crystal  space group  case  theory  result
K2HfWO6  Fm-3m, cubic  -  PET-MAD-S 1.6 (machine-learned potential)  G_Hill 107.4 GPa; Hill-averaged Young's modulus 266.6 GPa; C11 368.8 GPa; C12 72.53 GPa; C44 86.46 GPa; Poisson's ratio νH in the Hill approximation 0.241
GaAlNP  P3m1  at 4.5 GPa  hybrid DFT (HSE06)  volume 14.9 Å3/atom